DFT results

Task: estimate the r2SCAN meta-GGA result for Cl_O in amorphous In-Ga oxide (In:Ga = 2:1) (charge +1, as a chloride ion, with Cl bonded to Ga at 2.29 Å, Ga at 2.31 Å) (remark: a learned potential made the glass).
Answer: highest harmonic wavenumber of the defect's atoms, with the host held 321 cm-1 and Bader charge of that Cl -0.63 e

Q: What does r2SCAN+rVV10//rev-vdW-DF2 give for the (111) surface plane of Ir-Al compound IrAl [Pm3̄m, #221] (outer planes as cut: Al/Ir/Al/Ir at depths of 0.0/0.9/1.7/2.6 Å) (remark: not checked against measurements)?
A: The work function is 4.78 eV.

Task: estimate the HSE06 (partly with r2SCAN force constants) + T-matrix and Boltzmann transport result for O-site C (C_O) in monoclinic HfO₂ [P2₁/c, #14] (threefold O site, charge -2, no free-carrier scattering, 1e20 defects/cm³, axes a < b < c) (remark: the same calculation in r2SCAN missed its lab check on dopants that give free carriers; the defect's scattering is probably a little low; the host's anharmonic force constants fit less well than usual).
Answer: lattice thermal conductivity at 300 K (along a) 11.1 W/(m K), lattice thermal conductivity at 300 K (along b) 12.1 W/(m K) and lattice thermal conductivity at 300 K (perpendicular to a and b) 9.59 W/(m K)

Task: estimate the PBE0-D3(BJ)//ωB97X-D3(BJ) result for dissociative electron attachment to gas-phase SiF₂Cl yielding SiFCl⁻ + F (remark: not checked against measurements).
Answer: thermochemical threshold energy at 0 K 3.69 eV

Q: What does CCSD(T)//ωB97X-D3(BJ) give for gaseous CCl2BrI (name: bromodichloroiodomethane) (remark: not checked against measurements; spin-contaminated)?
A: The anion vertical detachment energy is 2.64 eV.

Task: estimate the PBE0-D3(BJ) on r2SCAN+rVV10 geometries result for the reaction Al-N + H2 → Al-H + H-N of one molecule with one Al-N bond in non-crystalline AlN (at one 1.79 Å bond picked for a low product, with the attacked Al bonded to 4 N, and the leaving N to 3 Al at angles of 107° and 136° to the bond) (remark: a learned potential made the glass).
Answer: computed gap of the cell at Γ (before the molecule comes) 4.14 eV and computed gap of the cell at Γ (with the molecule beside it, before it reacts) 4.22 eV

Task: estimate the r2SCAN with half a core hole result for an O atom (of a hydroxyl; neighbours Zn at 2.03 Å (which has 4 O), Zn at 2.08 Å (4 O), In at 2.28 Å (6 O); H at 0.996 Å; 1.0 Å from the defect) at interstitial H (charge +1; as a hydroxyl; nearest metals Zn at 2.3 Å, Zn at 2.6 Å, In at 2.6 Å, In at 2.6 Å and Ga at 2.8 Å) in amorphous In-Ga-Zn oxide (In:Ga:Zn = 5:1:3) (remark: such values missed their lab check; a learned potential made the glass).
Answer: shift of the onset of the O K-edge absorption (relative to the same atom without the defect) 2.50 eV and shift of the centroid of the O K-edge absorption (relative to the same atom without the defect) 1.64 eV

Task: estimate the r2SCAN with semicore states result for an O atom (bonded to 2 In and 1 Ga at 1.83 to 2.15 Å) in amorphous phase of In-Ga-Zn-O with 10:1:1 cation stoichiometry (defect-free, quenched sample 2) (remark: such values missed their lab check; a learned potential made the glass).
Answer: quadrupole coupling C_Q of ¹⁷O 5.51 MHz

Q: What does r2SCAN meta-GGA give for an O vacancy decorated with 2 H atoms close to the a-Al₂O₃/bixbyite-In₂O₃(001) interface (7.3 Å into the bixbyite In2O3 from interface 1) (remark: one site in one model; not checked against measurements)?
A: The binding energy (positive if bound) relative to 2 free H atoms (charge +2 before and after) is 5.00 eV and the binding energy (positive if bound) relative to 2 free H atoms (Fermi level at the CBM of bixbyite In2O3) is 5.00 eV.

Q: What does r2SCAN meta-GGA give for an Na atom inserted into amorphous Zn₂SiO₄ (charge +1, mean over cells) (remark: a learned potential made the glass)?
A: The Bader charge of Na (at the start of migration) is 0.89 e, the net spin moment (at the start of migration) is 0 μB, the distance from Na to its nearest atom (at the start of migration) is 2.23 Å and the strain energy of the glass (at the start of migration) is 0.18 eV.

Q: What does rev-vdW-DF2 give for the surface reaction CH₂CHCH(ads) + O(ads) → CH₂CHC(ads) + OH(ads) on Ir(111)?
A: The C-H distance in the transition state (breaking bond) is 1.37 Å, the H-O distance in the transition state (forming bond) is 1.28 Å, the magnitude of the transition state's imaginary frequency (rigid slab) is 1594 cm-1, the net Bader charge on the adsorbate in the transition state is -0.93 e and the zero-point correction to the forward barrier is -0.15 eV.

Task: estimate the rev-vdW-DF2//r2SCAN+rVV10 result for CF3COOH adsorbed on amorphous SiO2 with 4.1 OH per nm² (1.45 nm² cell) (remark: not checked against measurements; one patch of a glass that a learned potential made; the slab has a lower form).
Answer: molecular adsorption energy (negative if bound) -0.92 eV

Q: What does HSE06 on r2SCAN geometries give for a Zn atom (bonded to 4 O; 3.81 Å from the defect) at interstitial H (charge -1; as a hydroxyl; nearest metals Zn at 2.5 Å, Zn at 2.6 Å, Zn at 2.7 Å, Zn at 3.0 Å and Zn at 3.0 Å) in amorphous Ga-Zn oxide (Ga:Zn = 1:5) (remark: such values missed their lab check; a learned potential made the glass; it may ionize in a larger cell; metals trap two of the electrons, and in HSE06 such forms are almost never as stable as charge +1)?
A: The quadrupole coupling C_Q of ⁶⁷Zn is -10.0 MHz.

Task: estimate the rev-vdW-DF2 result for the reaction CH4* → CH3* + H* on Al-terminated RuAl(100) precovered with 5.6 CH3 per nm² (1.07 nm² cell) (remark: this method missed its lab check on clean surfaces' barriers).
Answer: activation barrier from the adsorbed reactant 1.48 eV, energy of the transition state relative to the gas-phase reactant 1.33 eV and energy of the transition state less that on the clean surface, both relative to the gas -0.05 eV

Task: estimate the r2SCAN meta-GGA result for an In atom (bonded to 6 O; 2.89 Å from the defect) at interstitial H (charge +1; as a hydroxyl; nearest metals In at 2.6 Å, In at 2.7 Å, In at 2.9 Å, In at 3.0 Å and In at 3.2 Å) in amorphous In-Zn oxide (In:Zn = 5:1) (remark: such values missed their lab check, which had only other elements; a learned potential made the glass; the sign means little, as η is near 1).
Answer: quadrupole coupling C_Q of ¹¹⁵In 182 MHz and field-gradient asymmetry η 0.94

Task: estimate the HSE06 hybrid DFT result for Mg-site Nb (Nb_Mg) in periclase (MgO) (remark: less sure for a partly filled d or f shell; the host's gap may be too narrow).
Answer: transition level above valence band (+3/+2) 2.64 eV, transition level below conduction band (+3/+2) 3.90 eV, transition level above valence band (+2/+1) 3.62 eV, transition level below conduction band (+2/+1) 2.92 eV, transition level above valence band (+1/0) 4.64 eV and transition level below conduction band (+1/0) 1.90 eV

Task: estimate the ωB97M-V/SMD//B3LYP-D4 result for the aqueous cleavage of the In-P bond of InCl2(H2O)-PH2 (a cluster model of InP) by HF (3 further explicit waters, etchant at 1 mol/L, a path on which the metal first binds the new group) (remark: this method missed its lab check; includes the metal's uptake of water; the metal may hold too few waters).
Answer: Gibbs energy of the reactant complex relative to the separated reactants (25 °C) 11.1 kJ/mol, Gibbs energy of the first transition state relative to the separated reactants (In-F forms and H transfer, 25 °C) 30.4 kJ/mol, Gibbs energy of the first intermediate relative to the separated reactants (with the bond whole and a new group other than water on the metal, 25 °C) 16.9 kJ/mol, Gibbs energy of the second transition state relative to the separated reactants (H transfer, 25 °C) 66.2 kJ/mol, Gibbs energy of the second intermediate relative to the separated reactants (with the bond whole and a new group other than water on the metal, 25 °C) -0.7 kJ/mol and Gibbs energy of the third transition state relative to the separated reactants (In-P breaks, 25 °C) 11.0 kJ/mol

Q: What does r2SCAN with half a core hole give for an O atom (neighbours Ga at 1.83 Å (which has 4 O), Ga at 1.94 Å (5 O), Zn at 1.96 Å (4 O)) in amorphous phase of In-Ga-Zn-O with 1:1:4 cation stoichiometry (defect-free, quenched sample 2, 1 eV broadening, energy scale calibrated to ZnO's measured peak) (remark: not checked against measurements; a learned potential made the glass)?
A: The peak cross-section of the O K-edge absorption (1st of 2 peaks) is 0.89 Mb and the peak cross-section of the O K-edge absorption (2nd of 2 peaks) is 1.12 Mb.

Q: What does PBEsol on HSE06 geometries give for the vacancy–vacancy complex (V_Hf–V_O) in ordered Hf₀.₅Zr₀.₅O₂ [Pc, #7] (polar orthorhombic phase, Hf and Zr in alternate (001) planes, charge -1, spin 1/2, on the O site with 2 Hf and 1 Zr at a mean 2.11 Å, about C1 symmetry, nucleus: Zr with 7 O at 2.04 to 2.29 Å, 2.1 Å from the atom with the most spin) (remark: this charge is never the stable one; the isotropic part is numerically unsure by about 3 MHz; the isotropic part lacks core polarization)?
A: The isotropic ⁹¹Zr hyperfine coupling a is 10.2 MHz.

Q: What does LAK on r2SCAN geometries give for a Ga atom (bonded to 5 O at 1.88 to 2.00 Å) in amorphous InGaZnO₄ (a-InGaZnO₄) (defect-free, quenched sample 6) (remark: such values missed their lab check; a learned potential made the glass)?
A: The quadrupole coupling C_Q of ⁷¹Ga is 16.6 MHz.

Task: estimate the transition-state theory on HSE06-D3(BJ)//r2SCAN+rVV10 result for the reaction N-H* + LaCp3 → N-La(C5H5)2* + CpH (LaCp3 = tris(cyclopentadienyl)lanthanum) on amorphous Si3N4 with 4.3 NH2 and 4.3 NH per nm² (1.16 nm² cell, gas at 10 Pa) (remark: r2SCAN+rVV10 missed its lab check on sticking probabilities; crowded by its periodic images; its edge-sharing tetrahedra may be unusually reactive; one patch of a glass that a learned potential made; the slab has a lower form).
Answer: Arrhenius activation energy of the reaction from the adsorbed state (250 °C) 0.86 eV, log10 of the rate constant of the reaction from the adsorbed state in s⁻¹ (250 °C) 5.0, log10 of the reverse rate constant in s⁻¹ (250 °C) 9.8 and log10 of the reaction probability per collision (250 °C) 0.0

Q: What does PBE0-D3(BJ)/SMD//B3LYP-D4 give for the aqueous cleavage of the Si-O bond of Si(OH)3-OH by HF with HCl (3 further explicit waters, etchant at 1 mol/L, its parts already together, associative path) (remark: this method missed its lab check)?
A: The Gibbs energy of the reactant complex relative to the separated reactants (25 °C) is 5.7 kJ/mol, the Gibbs energy of the first transition state relative to the separated reactants (Si-F forms and H transfer, 25 °C) is 59.4 kJ/mol, the Gibbs energy of the first intermediate relative to the separated reactants (adduct, 25 °C) is 32.8 kJ/mol, the Gibbs energy of the second transition state relative to the separated reactants (2 H transfers, 25 °C) is 39.3 kJ/mol, the Gibbs energy of the second intermediate relative to the separated reactants (adduct, 25 °C) is 20.9 kJ/mol and the Gibbs energy of the third intermediate relative to the separated reactants (adduct, 25 °C) is 17.6 kJ/mol.

Q: What does r2SCAN+rVV10 give for one Ti atom on a free-standing GaS monolayer missing one S atom from its upper face (at the transition state for passing through)?
A: The height above the sheet's mid-plane is -3.74 Å, the Bader charge of Ti is 1.33 e, the Hirshfeld moment of Ti is 1.88 μB, the net spin moment is 2 μB, the shortest Ti-S distance is 2.35 Å and the shortest Ti-Ga distance is 3.00 Å.

Task: estimate the r2SCAN+rVV10 result for an O atom (in CO; bonded to C) of the adsorbed product of the step Ru(dmbd)(CO)3 → Ru(dmbd)(CO)2* + CO* (dmbd = 2,3-dimethylbutadiene) on pristine platinum (111) substrate (coverage 0.94 per nm²) (remark: the program warned about the relaxation's electronic state; the product may have lower forms).
Answer: bond length O-C 1.19 Å and height above the adsorbate-free surface's top heavy atom 2.6 Å

Q: What does rev-vdW-DF2//r2SCAN+rVV10 give for the reaction PCl3 → PCl2* + Cl* on amorphous Al2O3 with 7.2 OH per nm² (1.11 nm² cell) (remark: not checked against measurements; one patch of a glass that a learned potential made; other bonds change too; the slab has a lower form)?
A: The reaction energy (from the separated reactants to the adsorbed products, with the surface annealed) is -0.86 eV.

Task: estimate the r2SCAN on r2SCAN+rVV10 geometries result for a slab model of the tetragonal HfO₂ (101) surface (P42/nmc, free-standing, 6 cation layers) (indexed on a 3.6 × 3.6 × 5.2 Å cell, bare, doped with 1 Ba for Hf and 1 O vacancy per 45 Å² cell, dopants in the second cation layer) (remark: not checked against measurements; the doped film is only metastable).
Answer: solution energy (taking up rock-salt BaO and giving off monoclinic HfO2) 0.052 eV per Ba and change on doping in the vacuum-level step (face near the dopants minus far face) -0.59 eV

Task: estimate the CCSD(T)//ωB97X-D3(BJ) result for electron-impact cracking of AlH(OH)₂ gas to AlH(OH)⁺ + OH + 2e⁻ (remark: not checked against measurements).
Answer: thermochemical threshold energy at 0 K 12.64 eV

Task: estimate the B3LYP-D4/C-PCM result for the third intermediate in the aqueous cleavage of the Si-Si bond of SiF3-SiH3 (a cluster model of silicon) by OH⁻ (3 further explicit waters, etchant at 1 mol/L, associative path; at this point: with the bond broken and a new group on the center).
Answer: Si-Si distance (bond to the leaving group) 4.250 Å, Si-O distance (new bond) 1.576 Å and angle between the new bond and the bond to the leaving group 83 degrees

Task: estimate the HSE06+rVV10 on r2SCAN+rVV10 geometries result for one Ca atom on free-standing pristine monolayer 1T-HfS2 (remark: the same calculation in r2SCAN+rVV10 missed its lab check).
Answer: binding energy (at its deepest site, against the free atom, positive if bound) 3.24 eV

Task: estimate the PBE0-D3(BJ)//ωB97X-D3(BJ) result for gaseous Co(MeCp) (name: (methylcyclopentadienyl)cobalt) (remark: not checked against measurements).
Answer: vertical electron affinity 0.75 eV, adiabatic electron affinity 0.79 eV and anion vertical detachment energy 0.85 eV

Task: estimate the rev-vdW-DF2 result for ScCl₂ adsorbed on the Al/Sc termination of Al₃Sc(111).
Answer: net Bader charge on the adsorbate -0.06 e, work function change on adsorption (one adsorbate per 1.16 nm²) -0.07 eV and highest harmonic wavenumber of the adsorbate 313 cm-1

Task: estimate the rev-vdW-DF2//r2SCAN+rVV10 result for the reaction Ru(EtCp)(NC4H4) → Ru(EtCp)* + NC4H4* (Ru(EtCp)(NC4H4) = (ethylcyclopentadienyl)(pyrrolyl)ruthenium) at a full inhibitor layer of acetic acid (bound by AcOH → C2H3O2* + ½ H2; 7.6 per nm²) on bare Ru(0001) (1.57 nm² cell) (remark: not checked against measurements; a structure isn't fully relaxed; a surface atom is drawn up, over an unknown barrier; from a constrained structure, not a true saddle; its electronic state is in doubt; the inhibitors move aside, over an unknown barrier).
Answer: transition-state energy (relative to the separated reactants) 7.67 eV, activation barrier (from the adsorbed state) 8.13 eV and shift of the transition-state energy by the inhibitor (inhibited less uninhibited surface, each at its best site) 10.84 eV